Simulation summary

According to r²SCAN, Ba$_2$Zn$_2$P$_2$O (#12) (absolute temperature 300 K) has an a-axis lattice thermal conductivity of a single 100 nm grain of 1.9 W m-1 K-1, a b-axis lattice thermal conductivity of a single 100 nm grain of 2.6 W m-1 K-1 and a single-grain lattice thermal conductivity κ$_l$ (c axis, 100 nm grain) of 1.6 W m-1 K-1.

According to r2SCAN + SOC, positive charge carriers (holes) in ordered Sc$_{0.25}$Al$_{0.75}$N (#8) has a Seebeck coefficient (1e+18 cm⁻³ doping, 300 K) of 746 μV/K, a Seebeck coefficient (1e+19 cm⁻³ doping, 300 K) of 548 μV/K, a Seebeck coefficient (1e+20 cm⁻³ doping, 300 K) of 351 μV/K and a Seebeck coefficient (1e+21 cm⁻³ doping, 300 K) of 168 μV/K.

At the r2SCAN+U level, BaCuFeF$_7$ (#9) shows a root-mean-square displacement of iron atoms along a at 298 K of 0.083 Å, a Fe rms displacement from equilibrium along b, ⟨u_b²⟩^(1/2), at 298 K of 0.087 Å, a u$_{rms}$ of Fe along c at 298 K of 0.086 Å, a root-mean-square displacement of fluorine atoms along a at 298 K of 0.117 Å, a F rms displacement from equilibrium along b, ⟨u_b²⟩^(1/2), at 298 K of 0.117 Å and a u$_{rms}$ of F along c at 298 K of 0.123 Å.

According to r²SCAN, arsenopyrite-type FeAsSe has a mass-specific isochoric heat capacity at 298 K of 0.321 J/g·K.